First-principles data

Pb2ZrHfO6 [P4mm], on the lattice of Pb2ZrTiO6 | revTPSS | theoretical smallest direct gap: 2.735 eV
1T-HfS2, +1% uniaxial strain along [1-100] | HSE06@PBE | theoretical smallest direct gap: 2.801 eV